DFT results

Q: What does PBEsol ΔSCF on r²SCAN geometries give for a Ti atom (bonded to 4 N at 1.90 to 2.22 Å and 2 O at 2.02 to 2.31 Å; 2.6 Å from the defect's centre; in the electrode's outer plane) at an N vacancy (in the electrode's outer plane) in a stack of (010)-oriented monoclinic HfO2 between two (001)-oriented TiN electrodes with O added at an areal density of 7.5 nm⁻² (remark: atoms' shifts narrowly missed their lab check; one small model of the interface; includes a wider rearrangement of the stack; atoms move off their sites)?
A: The Ti 2p core-level shift (CLS) referenced to the same atom in the defect-free cell is -0.54 eV, the Ti 2p chemical shift due to initial-state effects, relative to the same atom in the defect-free system is -0.46 eV and the final-state component of the Ti 2p CLS vs. the same atom in the defect-free cell is -0.08 eV.